Calculated properties

InPuO$_{4}$ (space group No. 65) | HSE06 | calculated band gap 2.33 eV